Simulation summary

* lead lanthanum fluoride Pb2LaF7 (space group No. 139): r2SCAN+rVV10 magnetic moment 0.0 μB/atom
* GdOCl (space group Pmmn): r2SCAN+rVV10 exfoliation energy 12.6 meV/Å²